Simulation summary

1. CdSeTeZn (space group R3m), (11-20) surface, t_film = 6.5 Å: r²SCAN mean distance to the nearest neighbour 2.509 Å, distance between the film's outermost nuclei 4.673 Å, shortest distance between two atoms 2.377 Å
2. WZ InP, neutral missing phosphorus atom (V_P), P-rich limit, 36-atom supercell: MACE-MPA-0+D3(BJ) (machine-learned potential) defect formation energy 1.8 eV